Computed values

## Ag3HfNaTe4 (P-43m, #215)
PBEsol results
lowest optical phonon at the zone centre (negative if imaginary): 35.33 cm⁻¹

## Ba2F6Zn (I4/mmm, #139), (110)-plane biaxial strain: -3%, cell clamped out of plane
r2SCAN results
energy relative to the unstrained cell: 15.30 meV/atom
mean in-plane stress, positive in tension: -5.193 GPa

## ordered Sn0.1875Ge0.75Si0.0625 (R3m, #160), -1.6% (0001) biaxial strain
r2SCAN results
mean in-plane stress, positive in tension: -2.575 GPa

## PuB12 (Fm-3m), +2% uniaxial strain along [001]
PBEsol results
volume: 8 Å³/atom